Relaxed structures from a DFT study of a Ge vacancy near the interface of SiO2 on Si0.5Ge0.5(001) strained to Si

They can include metastable forms and reference structures, such as a clean host or a free molecule. Learned potentials proposed many of the starting structures, and made any amorphous part.

A periodic cell (Ge43H6O69Si89, charge -2), relaxed in r2SCAN:
207
Lattice="10.8886 0 0 0 10.8886 0 0.5626 0.159 30.5215" pbc="T T T"
O 2.895 8.161 0.141
O 8.403 2.672 0.259
Si 4.437 4.167 0.641
Si 1.725 7.087 0.616
Si 1.354 1.247 0.714
Si 3.963 9.322 0.651
Si 7.31 1.548 0.788
Si 7.543 7.367 0.785
Si 9.183 9.124 0.78
Si 9.471 3.784 0.864
Si 2.842 5.404 1.897
Si 8.351 5.507 2.02
Ge 0.181 8.242 1.996
Ge 5.656 8.241 1.969
Si 2.839 10.884 2.023
Ge 5.753 2.817 2.069
Ge 0.13 2.626 2.192
Si 8.32 10.84 2.156
Ge 4.246 6.777 3.347
Ge 4.25 1.399 3.383
Si 1.567 4.082 3.415
Si 7.058 4.175 3.502
Ge 9.748 6.803 3.461
Si 1.533 9.564 3.468
Si 6.916 9.566 3.515
Ge 9.664 1.281 3.613
Si 2.924 2.775 4.821
Si 2.922 8.195 4.789
Si 8.347 8.211 4.831
Ge 5.573 0.029 4.904
Si 8.359 2.79 4.899
Ge 0.213 5.405 4.88
Ge 5.605 5.452 4.878
Ge 0.205 10.824 4.983
Ge 1.604 6.833 6.247
Ge 1.618 1.395 6.293
Ge 7.005 1.415 6.289
Si 4.233 4.092 6.271
Si 9.701 4.096 6.307
Ge 7.024 6.85 6.275
Si 4.206 9.532 6.271
Si 9.653 9.504 6.314
Ge 0.187 2.748 7.705
Ge 5.629 2.794 7.704
Si 2.907 5.436 7.668
Si 8.358 5.454 7.69
Ge 0.191 8.19 7.686
Ge 5.636 8.247 7.696
Si 2.932 10.879 7.719
Si 8.335 10.888 7.69
Ge 4.308 1.367 9.139
Ge 9.672 1.359 9.13
Si 1.584 4.09 9.073
Si 7.034 4.116 9.102
Ge 4.244 6.822 9.084
Ge 9.692 6.829 9.124
Si 1.55 9.557 9.091
Si 7.018 9.578 9.13
Si 2.907 2.748 10.471
Si 8.343 2.782 10.529
Ge 5.648 5.448 10.503
Ge 11.07 5.38 10.486
Si 2.907 8.233 10.475
Si 8.391 8.284 10.526
Ge 11.054 10.839 10.546
Ge 5.747 0.057 10.626
Ge 1.587 6.782 11.844
Ge 1.536 1.428 11.899
Si 9.732 4.046 11.931
Si 4.238 4.086 11.858
Ge 7.043 6.863 11.895
Si 4.228 9.598 11.879
Si 9.585 9.667 12.039
Ge 7.2 1.418 12.16
Ge 10.978 8.116 13.169
Si 2.928 5.411 13.261
Si 8.337 5.396 13.273
Ge 5.668 8.327 13.252
Si 2.854 10.893 13.294
Ge 10.846 2.506 13.405
Ge 5.553 2.796 13.356
Si 8.76 0.361 13.921
Si 1.525 4.008 14.519
Si 1.435 9.457 14.539
Ge 4.288 6.89 14.617
Si 6.994 4.107 14.72
Ge 9.627 6.79 14.719
Si 7.019 9.657 14.707
Ge 4.164 1.369 14.794
Si 10.581 10.651 15.518
Si 8.306 2.365 15.587
Ge 11.084 5.326 15.98
Si 2.745 8.142 15.966
Si 2.905 2.925 16.124
Ge 5.747 5.631 16.114
Si 8.175 8.153 16.085
O 0.457 1.053 16.186
Ge 5.557 10.854 16.202
Si 9.826 3.57 16.944
Si 7.296 1.165 17.331
Si 4.144 4.493 17.319
Si 1.763 6.491 17.335
Si 9.354 9.696 17.281
Si 3.89 9.585 17.371
Si 0.502 1.991 17.506
O 2.075 2.425 17.501
Ge 6.84 7.127 17.762
O 2.989 5.537 17.885
O 8.364 10.896 17.859
H 9.124 4.068 18.137
H 2.953 10.521 18.065
O 4.952 3.892 18.619
O 10.014 8.968 18.622
O 6.886 2.043 18.662
O 1.061 7.124 18.673
O 11.047 1.152 18.871
Si 5.277 8.534 18.875
Si 6.296 3.374 19.347
O 9.53 6.414 19.432
Si 10.596 7.647 19.364
O 7.463 4.494 19.511
Si 7.944 6.05 19.643
O 5.902 9.811 19.747
O 4.727 7.503 20.055
Si 10.869 1.211 20.466
O 5.833 3.007 20.847
O 11.01 8.11 20.871
O 9.304 1.189 20.953
O 0.676 2.57 20.996
O 0.663 10.761 21.107
Si 5.619 10.369 21.237
O 4.596 0.728 21.334
O 7.735 6.384 21.254
O 3.241 2.946 21.488
Si 4.691 2.299 21.716
Si 4.549 7.638 21.653
O 1.562 4.94 21.839
Si 10.912 9.432 21.785
O 7.015 10.894 21.848
Si 1.735 3.311 21.954
O 3.016 7.252 22.006
Si 8.58 0.258 22.072
O 4.943 9.155 22.091
O 9.34 9.717 22.085
O 5.487 6.627 22.496
Si 7.006 6.106 22.669
Si 2.278 6.044 22.781
O 7 4.534 23.104
O 0.778 9.171 23.192
O 5.184 2.524 23.252
O 8.742 0.958 23.521
O 1.411 2.786 23.454
O 3.401 5.215 23.603
O 1.257 6.673 23.865
O 7.68 6.942 23.893
Si 6.198 3.494 24.061
H 1.876 3.177 24.2
Si 0.643 8.08 24.372
O 9.992 7.82 24.718
O 7.197 2.555 24.921
Si 8.105 1.215 24.973
O 5.339 4.376 25.119
Si 3.911 5.118 25.12
Si 8.587 7.232 25.197
O 7.218 10.805 25.425
O 1.379 8.62 25.693
O 2.766 4.205 25.823
O 4.051 6.585 25.779
O 9.338 1.476 25.991
O 8.801 5.838 26.015
O 7.948 8.357 26.187
O 5.438 8.854 26.206
H 2.814 10.601 26.326
Si 6.891 9.564 26.426
O 0.795 2.681 26.669
Si 4.543 7.668 26.881
Si 2.127 9.428 26.878
Si 10.178 2.244 27.133
Si 2.07 3.565 27.128
O 9.397 3.631 27.484
Si 9.018 5.214 27.495
O 3.233 8.395 27.507
O 3.166 2.627 27.855
O 5.335 4.167 27.905
O 6.937 10.184 27.928
O 5.412 6.845 27.984
O 1.056 9.932 27.986
O 1.658 4.779 28.1
O 10.23 6.047 28.21
O 10.353 1.181 28.349
O 5.432 1.468 28.264
O 7.633 5.395 28.304
Si 4.621 2.841 28.53
Si 6.048 5.473 28.581
Si 6.197 0.243 29.019
Si 0.623 5.539 29.081
Si 11.052 10.771 29.052
O 9.958 9.776 29.718
O 1.448 6.726 29.803
O 5.129 10.224 29.829
H 7.81 7.299 29.871
O 7.288 0.919 29.993
O 4.489 3.157 30.11
O 10.94 4.466 30.129
O 5.784 5.414 30.183
O 1.065 0.362 30.294
H 2.509 2.352 30.292

A periodic cell (Ge43H6O69Si89, charge -1, net moment 1 μB), relaxed in r2SCAN:
207
Lattice="10.8886 0 0 0 10.8886 0 0.5626 0.159 30.5215" pbc="T T T"
O 2.848 8.175 0.143
O 8.359 2.685 0.26
Si 4.402 4.152 0.648
Si 1.682 7.094 0.603
Si 3.921 9.336 0.641
Si 1.316 1.261 0.722
Si 7.271 1.556 0.786
Si 9.432 3.797 0.849
Si 7.495 7.377 0.775
Si 9.139 9.132 0.77
Si 2.795 5.407 1.882
Si 8.303 5.518 2.008
Ge 0.134 8.248 1.985
Ge 5.608 8.251 1.96
Si 2.8 10.897 2.023
Ge 5.713 2.814 2.079
Si 8.271 10.845 2.146
Ge 0.081 2.64 2.191
Ge 4.19 6.788 3.33
Ge 4.202 1.408 3.386
Si 1.516 4.098 3.407
Ge 9.697 6.814 3.45
Si 7.01 4.191 3.495
Si 1.477 9.578 3.455
Si 6.863 9.576 3.506
Ge 9.6 1.296 3.6
Si 2.87 2.79 4.813
Si 2.862 8.204 4.773
Si 8.291 8.218 4.819
Ge 5.519 0.034 4.898
Si 8.303 2.806 4.894
Ge 0.159 5.418 4.87
Ge 5.544 5.464 4.86
Ge 0.135 10.836 4.962
Ge 1.547 6.845 6.24
Ge 1.535 1.415 6.263
Ge 6.941 1.429 6.277
Si 4.177 4.111 6.261
Si 9.646 4.114 6.3
Ge 6.959 6.858 6.257
Si 4.139 9.544 6.255
Si 9.593 9.513 6.302
Ge 5.56 2.803 7.694
Ge 11.024 2.775 7.699
Si 2.85 5.451 7.664
Si 8.29 5.466 7.675
Ge 11.015 8.196 7.676
Ge 5.565 8.252 7.671
Si 2.831 10.892 7.675
Si 8.273 10.905 7.671
Ge 4.161 1.401 9.083
Ge 9.611 1.379 9.105
Si 1.52 4.122 9.081
Si 6.975 4.12 9.086
Ge 4.185 6.838 9.079
Ge 9.623 6.839 9.114
Si 1.483 9.565 9.077
Si 6.93 9.604 9.091
Si 2.829 2.781 10.496
Si 8.289 2.788 10.518
Ge 5.591 5.448 10.483
Ge 11 5.401 10.497
Si 2.834 8.243 10.468
Si 8.29 8.293 10.485
Ge 5.557 10.941 10.514
Ge 11.007 10.883 10.52
Ge 1.474 1.425 11.929
Si 4.191 4.117 11.872
Si 9.673 4.052 11.944
Ge 1.507 6.826 11.855
Ge 6.986 6.86 11.865
Si 4.139 9.61 11.877
Ge 6.928 1.442 11.967
Si 9.559 9.643 11.958
Ge 10.92 8.159 13.218
Ge 5.558 8.264 13.203
Si 2.874 5.448 13.256
Si 8.32 5.439 13.263
Si 2.819 10.927 13.329
Ge 5.52 2.835 13.395
Si 8.26 0.127 13.455
Ge 10.868 2.605 13.457
Si 1.555 4.062 14.587
Ge 4.205 6.903 14.631
Si 1.37 9.521 14.561
Si 7.011 4.184 14.694
Ge 9.629 6.774 14.745
Si 6.881 9.537 14.679
Ge 4.146 1.394 14.834
Si 9.215 1.545 15.213
Si 10.834 10.792 15.91
Si 2.706 8.205 15.994
Ge 11.08 5.325 16.063
Ge 5.807 5.721 16.084
Si 8.253 8.216 16.064
Si 2.983 3.016 16.185
Ge 5.582 10.863 16.177
O 1.116 0.787 16.66
Si 9.952 3.333 16.702
Si 7.518 1.049 17.125
Si 4.243 4.583 17.316
Si 1.8 6.521 17.38
Si 3.944 9.594 17.389
Si 9.438 9.678 17.402
Si 0.745 2.02 17.661
O 2.213 2.728 17.669
H 8.932 3.589 17.734
Ge 6.948 7.154 17.763
O 3.079 5.617 17.872
O 8.363 10.794 17.99
O 7.014 2.162 18.236
H 3.078 10.531 18.16
O 5.063 3.965 18.592
O 1.147 7.126 18.746
O 10.005 8.859 18.713
Si 5.341 8.517 18.875
O 11.128 1.321 19.033
Si 6.427 3.327 19.182
O 7.602 4.429 19.432
O 9.64 6.296 19.438
Si 10.658 7.568 19.444
Si 8.044 5.983 19.617
O 5.937 9.797 19.748
O 4.76 7.483 20.029
Si 10.923 1.22 20.617
O 5.986 2.774 20.633
O 9.344 1.184 21.033
O 11.039 8.034 20.952
O 0.678 10.701 21.136
O 0.757 2.513 21.233
O 7.784 6.347 21.205
Si 5.643 10.341 21.244
O 4.599 0.682 21.333
O 3.376 2.997 21.351
Si 4.794 2.27 21.594
Si 4.584 7.605 21.633
Si 10.92 9.385 21.829
O 1.632 4.898 21.913
O 7.032 10.881 21.858
Si 1.921 3.287 22.023
O 3.053 7.229 21.997
Si 8.597 0.214 22.104
O 4.984 9.114 22.085
O 9.338 9.664 22.074
O 5.537 6.585 22.444
Si 7.063 6.099 22.635
Si 2.331 6.041 22.818
O 5.29 2.558 23.115
O 7.083 4.533 23.078
O 0.769 9.161 23.247
O 1.814 2.715 23.531
O 8.78 0.865 23.568
O 3.473 5.239 23.634
O 1.312 6.675 23.897
O 7.717 6.957 23.854
Si 6.26 3.488 24.012
H 2.236 3.173 24.264
Si 0.661 8.059 24.419
O 10.018 7.763 24.764
O 7.234 2.534 24.878
Si 8.116 1.185 24.992
O 5.391 4.335 25.092
Si 3.976 5.101 25.148
Si 8.582 7.218 25.196
O 7.196 10.808 25.457
O 1.386 8.61 25.739
O 2.823 4.189 25.844
O 4.114 6.554 25.827
O 9.34 1.454 26.015
O 8.736 5.817 26.015
O 7.94 8.353 26.172
O 5.429 8.851 26.24
Si 6.885 9.556 26.444
H 2.833 10.585 26.376
O 0.789 2.695 26.658
Si 4.555 7.659 26.926
Si 2.138 9.415 26.921
Si 10.182 2.245 27.138
Si 2.067 3.566 27.128
O 9.386 3.622 27.485
Si 8.991 5.2 27.493
O 3.233 8.367 27.545
O 3.139 2.619 27.88
O 5.302 4.175 27.919
O 5.426 6.856 28.042
O 1.065 9.923 28.028
O 6.933 10.17 27.952
O 1.643 4.786 28.091
O 10.207 6.046 28.186
O 5.418 1.47 28.25
O 7.623 5.367 28.334
O 10.374 1.193 28.362
Si 4.601 2.835 28.534
Si 6.039 5.464 28.608
Si 6.172 0.243 29.014
Si 0.596 5.543 29.062
Si 11.042 10.771 29.066
O 9.926 9.785 29.715
O 1.41 6.735 29.792
O 5.089 10.237 29.825
H 7.756 7.31 29.864
O 7.249 0.925 29.999
O 4.472 3.134 30.12
O 10.907 4.479 30.122
O 5.772 5.393 30.211
O 1.029 0.351 30.334
H 2.458 2.366 30.293

A periodic cell (Ge43H6O69Si89, charge -1, net moment 1 μB), relaxed in r2SCAN:
207
Lattice="10.8886 0 0 0 10.8886 0 0.5626 0.159 30.5215" pbc="T T T"
O 2.887 8.148 0.153
O 8.395 2.659 0.273
Si 4.426 4.16 0.641
Si 1.716 7.076 0.62
Si 1.341 1.235 0.721
Si 3.956 9.312 0.653
Si 7.301 1.535 0.793
Si 7.531 7.354 0.792
Si 9.171 9.113 0.782
Si 9.463 3.773 0.869
Si 2.832 5.393 1.904
Si 8.339 5.495 2.027
Ge 0.17 8.23 1.998
Ge 5.646 8.229 1.977
Si 2.829 10.871 2.027
Ge 5.741 2.806 2.069
Ge 0.12 2.615 2.202
Si 8.309 10.825 2.162
Ge 4.242 1.386 3.385
Si 1.56 4.069 3.423
Ge 4.236 6.763 3.353
Si 7.047 4.159 3.507
Ge 9.741 6.789 3.463
Si 1.523 9.549 3.471
Si 6.907 9.549 3.524
Ge 9.653 1.264 3.62
Si 2.919 2.759 4.827
Si 2.909 8.178 4.793
Si 8.339 8.19 4.837
Si 8.345 2.771 4.906
Ge 0.203 5.391 4.885
Ge 5.594 5.435 4.882
Ge 5.562 10.903 4.907
Ge 0.197 10.809 4.988
Ge 1.618 1.375 6.298
Ge 6.984 1.401 6.3
Si 4.224 4.079 6.279
Si 9.7 4.069 6.308
Ge 1.593 6.817 6.256
Ge 7.02 6.821 6.281
Si 4.198 9.515 6.271
Si 9.643 9.488 6.316
Ge 0.196 2.732 7.708
Ge 5.604 2.775 7.723
Si 2.897 5.42 7.677
Si 8.348 5.41 7.692
Ge 0.179 8.176 7.692
Ge 5.627 8.226 7.687
Si 2.929 10.86 7.727
Si 8.327 10.877 7.688
Ge 9.674 1.345 9.122
Si 1.585 4.071 9.092
Si 7.023 4.079 9.121
Ge 4.24 6.808 9.083
Ge 9.689 6.785 9.109
Si 1.546 9.539 9.097
Si 7 9.569 9.114
Ge 4.277 1.359 9.172
Si 2.873 2.733 10.534
Si 8.366 2.757 10.545
Ge 5.631 5.422 10.501
Ge 11.071 5.363 10.496
Si 2.903 8.214 10.476
Si 8.34 8.211 10.47
Ge 11.065 10.848 10.544
Ge 5.737 10.925 10.63
Ge 1.621 6.735 11.85
Si 4.27 4.049 11.889
Ge 7.002 6.853 11.89
Si 9.657 9.496 11.923
Si 4.196 9.604 11.875
Ge 1.456 1.438 11.987
Si 9.709 4.065 11.952
Ge 7.223 1.371 12.153
Ge 11.036 8.063 13.194
Ge 5.593 8.285 13.233
Si 2.94 5.372 13.288
Si 8.332 5.44 13.268
Si 2.851 10.914 13.305
Ge 5.634 2.782 13.381
Ge 10.76 2.593 13.532
Si 8.691 10.835 13.642
Si 1.42 9.499 14.538
Si 1.528 4.026 14.587
Ge 4.225 6.898 14.638
Si 7.023 4.177 14.74
Ge 9.64 6.786 14.743
Si 6.972 9.538 14.69
Ge 4.195 1.389 14.774
Si 10.504 10.691 15.448
Si 8.501 2.68 15.745
Ge 11.149 5.41 16.037
Si 2.754 8.229 16.004
Si 2.933 2.905 16.143
Ge 5.715 5.661 16.118
Si 8.165 8.118 16.107
Ge 5.64 10.908 16.147
O 0.32 1.097 16.163
Si 9.982 3.736 17.201
Si 9.349 9.7 17.243
Si 7.393 1.22 17.265
Si 4.146 4.498 17.34
Si 1.813 6.566 17.381
Si 3.973 9.668 17.356
Si 0.526 1.974 17.516
O 2.127 2.275 17.469
Ge 6.825 7.121 17.784
O 8.4 10.923 17.826
O 3.007 5.559 17.902
H 3.06 10.638 18.028
H 9.504 4.143 18.529
O 10.079 8.998 18.55
O 6.919 2.08 18.581
O 4.973 3.908 18.626
O 1.094 7.147 18.725
O 11.047 1.125 18.864
Si 5.296 8.571 18.886
Si 6.331 3.383 19.327
O 9.52 6.49 19.422
Si 10.614 7.696 19.366
O 7.494 4.507 19.479
Si 7.953 6.065 19.654
O 5.946 9.827 19.756
O 4.7 7.549 20.044
Si 10.883 1.235 20.467
O 5.885 2.976 20.818
O 0.71 2.604 20.939
O 11.002 8.171 20.867
O 9.32 1.23 20.959
O 0.677 10.8 21.134
Si 5.638 10.392 21.244
O 4.596 0.737 21.312
O 7.744 6.376 21.259
O 3.277 2.985 21.426
Si 4.71 2.309 21.687
Si 4.547 7.663 21.651
O 1.584 4.964 21.814
Si 10.915 9.475 21.808
O 7.023 10.944 21.848
Si 1.77 3.336 21.91
O 3.016 7.283 22.012
Si 8.589 0.303 22.081
O 4.969 9.172 22.092
O 9.341 9.759 22.089
O 5.486 6.631 22.463
Si 6.999 6.108 22.673
Si 2.281 6.064 22.777
O 6.987 4.537 23.103
O 5.182 2.536 23.226
O 0.773 9.189 23.21
O 1.45 2.781 23.398
O 8.748 0.99 23.533
O 3.398 5.232 23.602
O 1.247 6.684 23.851
O 7.659 6.944 23.901
Si 6.185 3.496 24.061
H 1.897 3.166 24.158
Si 0.63 8.083 24.377
O 9.975 7.817 24.701
O 7.176 2.555 24.925
Si 8.093 1.222 24.983
O 5.32 4.37 25.118
Si 3.896 5.121 25.123
Si 8.576 7.232 25.201
O 7.211 10.803 25.419
O 1.355 8.606 25.711
O 2.747 4.208 25.819
O 4.044 6.584 25.787
O 9.318 1.478 26.01
O 8.796 5.84 26.02
O 7.943 8.358 26.19
O 5.431 8.852 26.21
H 2.79 10.596 26.319
Si 6.883 9.564 26.424
O 0.781 2.676 26.671
Si 4.534 7.669 26.889
Si 2.112 9.424 26.884
Si 10.166 2.245 27.145
Si 2.057 3.562 27.124
O 9.388 3.633 27.498
Si 9.008 5.216 27.502
O 3.224 8.397 27.512
O 3.157 2.626 27.849
O 5.326 4.165 27.911
O 6.93 10.186 27.927
O 5.397 6.845 27.998
O 1.049 9.931 28
O 1.646 4.77 28.105
O 10.219 6.046 28.223
O 5.42 1.465 28.277
O 7.623 5.4 28.31
O 10.345 1.182 28.363
Si 4.608 2.84 28.531
Si 6.037 5.473 28.585
Si 6.188 0.237 29.021
Si 0.612 5.531 29.085
Si 11.039 10.767 29.06
O 9.943 9.768 29.724
O 1.44 6.715 29.812
O 5.125 10.212 29.836
H 7.793 7.284 29.882
O 7.279 0.906 30.002
O 4.468 3.155 30.113
O 10.932 4.461 30.141
O 5.775 5.408 30.191
O 1.041 0.348 30.317
H 2.496 2.338 30.298

A periodic cell (Ge43H6O69Si89), relaxed in r2SCAN:
207
Lattice="10.8886 0 0 0 10.8886 0 0.5626 0.159 30.5215" pbc="T T T"
O 2.859 8.168 0.15
O 8.368 2.68 0.263
Si 4.411 4.151 0.642
Si 1.691 7.088 0.601
Si 3.929 9.331 0.641
Si 1.323 1.249 0.719
Si 7.279 1.551 0.782
Si 9.444 3.791 0.847
Si 7.504 7.368 0.774
Si 9.146 9.126 0.767
Si 2.805 5.401 1.882
Si 8.313 5.51 2.007
Ge 0.142 8.242 1.982
Ge 5.618 8.242 1.957
Si 2.807 10.888 2.025
Ge 5.721 2.81 2.075
Si 8.279 10.838 2.145
Ge 0.092 2.631 2.189
Ge 4.2 6.781 3.327
Ge 4.212 1.403 3.381
Si 1.526 4.089 3.403
Ge 9.708 6.808 3.446
Si 7.019 4.181 3.493
Si 1.485 9.568 3.454
Si 6.872 9.567 3.503
Ge 9.61 1.288 3.597
Si 2.878 2.78 4.81
Si 2.871 8.194 4.772
Si 8.301 8.209 4.816
Ge 5.527 0.026 4.893
Si 8.312 2.795 4.893
Ge 0.168 5.408 4.866
Ge 5.553 5.454 4.856
Ge 0.142 10.825 4.961
Ge 1.555 6.833 6.237
Si 4.147 9.537 6.249
Ge 1.543 1.404 6.259
Ge 6.948 1.416 6.274
Si 4.185 4.102 6.256
Si 9.657 4.106 6.295
Ge 6.969 6.848 6.251
Si 9.6 9.503 6.299
Ge 0.146 2.766 7.697
Ge 5.565 2.79 7.688
Si 2.859 5.438 7.664
Si 8.298 5.454 7.67
Ge 5.576 8.244 7.664
Ge 11.025 8.185 7.674
Si 2.839 10.88 7.673
Si 8.28 10.894 7.67
Ge 4.166 1.392 9.08
Ge 9.618 1.374 9.098
Si 1.532 4.11 9.081
Si 6.98 4.109 9.074
Ge 4.19 6.837 9.07
Ge 9.629 6.828 9.109
Si 1.489 9.556 9.073
Si 6.935 9.592 9.089
Si 2.837 2.765 10.504
Si 8.292 2.783 10.514
Ge 5.599 5.437 10.473
Ge 11.014 5.393 10.492
Si 2.843 8.235 10.469
Si 8.298 8.278 10.482
Ge 5.563 10.929 10.512
Ge 11.012 10.875 10.514
Ge 1.512 6.821 11.85
Ge 1.468 1.411 11.933
Si 9.678 4.047 11.932
Si 4.199 4.12 11.865
Ge 6.97 6.86 11.856
Si 4.137 9.611 11.877
Si 9.565 9.636 11.947
Ge 6.927 1.442 11.958
Ge 10.934 8.162 13.215
Ge 5.556 8.256 13.209
Si 2.874 5.435 13.255
Si 8.349 5.456 13.258
Si 2.826 10.928 13.337
Si 8.249 0.106 13.44
Ge 5.526 2.819 13.415
Ge 10.862 2.604 13.46
Si 1.547 4.061 14.589
Si 6.968 4.261 14.647
Ge 4.196 6.892 14.621
Si 1.381 9.521 14.559
Ge 9.639 6.796 14.749
Si 6.88 9.531 14.685
Ge 4.134 1.396 14.858
Si 9.174 1.541 15.187
Si 10.824 10.787 15.899
Si 2.709 8.197 16.007
Ge 11.081 5.339 16.058
Ge 5.81 5.728 16.127
Si 8.25 8.215 16.072
Si 2.959 3.022 16.198
Ge 5.574 10.854 16.177
O 1.077 0.822 16.64
Si 9.903 3.374 16.676
Si 7.499 1.048 17.132
Si 4.232 4.574 17.338
Si 1.797 6.521 17.396
Si 3.942 9.591 17.399
Si 9.432 9.68 17.408
Si 0.69 2.041 17.651
O 2.151 2.764 17.665
H 8.87 3.637 17.69
Ge 6.956 7.168 17.787
O 3.077 5.619 17.881
O 8.36 10.801 17.983
H 3.059 10.546 18.127
O 7.003 2.169 18.23
O 5.057 3.961 18.605
O 10.005 8.863 18.708
O 1.139 7.131 18.751
Si 5.338 8.53 18.899
O 11.058 1.35 19.013
Si 6.423 3.326 19.198
O 7.599 4.43 19.426
O 9.636 6.302 19.437
Si 10.653 7.575 19.456
Si 8.045 5.98 19.638
O 5.934 9.813 19.757
O 4.769 7.484 20.039
Si 10.906 1.238 20.611
O 5.989 2.768 20.643
O 9.334 1.208 21.048
O 11.032 8.048 20.954
O 0.666 10.714 21.104
O 0.768 2.526 21.196
O 7.783 6.342 21.216
O 4.592 0.687 21.341
O 3.381 3.01 21.35
Si 5.641 10.35 21.261
Si 4.791 2.274 21.609
Si 4.586 7.606 21.648
Si 10.919 9.405 21.828
O 1.629 4.909 21.904
O 7.03 10.893 21.866
Si 1.919 3.298 22.013
O 3.053 7.234 21.994
Si 8.594 0.231 22.121
O 4.988 9.117 22.092
O 9.338 9.683 22.073
O 5.54 6.586 22.454
Si 7.064 6.097 22.654
Si 2.324 6.048 22.818
O 5.289 2.559 23.126
O 7.081 4.53 23.086
O 0.776 9.183 23.239
O 1.795 2.716 23.514
O 8.777 0.878 23.582
O 3.464 5.245 23.636
O 1.302 6.692 23.885
O 7.725 6.957 23.86
Si 6.256 3.489 24.027
H 2.207 3.165 24.258
Si 0.664 8.08 24.413
O 10.018 7.794 24.757
O 7.226 2.536 24.897
Si 8.109 1.186 25.009
O 5.384 4.344 25.095
Si 3.964 5.102 25.15
Si 8.594 7.227 25.201
O 7.189 10.804 25.458
O 1.396 8.625 25.731
O 2.815 4.177 25.834
O 4.095 6.551 25.837
O 9.329 1.449 26.038
O 8.763 5.825 26.015
O 7.942 8.352 26.18
O 5.429 8.842 26.235
Si 6.881 9.551 26.445
H 2.839 10.599 26.383
O 0.788 2.684 26.66
Si 4.549 7.659 26.929
Si 2.143 9.426 26.919
Si 10.181 2.244 27.149
Si 2.066 3.559 27.125
O 9.393 3.627 27.494
Si 8.998 5.205 27.494
O 3.233 8.376 27.549
O 3.14 2.618 27.882
O 5.304 4.175 27.92
O 5.419 6.856 28.046
O 1.065 9.928 28.025
O 6.928 10.164 27.953
O 1.642 4.784 28.082
O 10.207 6.049 28.204
O 5.421 1.469 28.255
O 7.623 5.374 28.324
O 10.376 1.2 28.381
Si 4.602 2.835 28.532
Si 6.041 5.465 28.603
Si 6.175 0.241 29.013
Si 0.603 5.538 29.061
Si 11.044 10.771 29.067
O 9.929 9.78 29.716
O 1.422 6.727 29.794
O 5.093 10.239 29.833
H 7.766 7.297 29.864
O 7.256 0.919 30
O 4.474 3.135 30.121
O 10.926 4.473 30.128
O 5.782 5.391 30.21
O 1.03 0.336 30.345
H 2.467 2.352 30.289
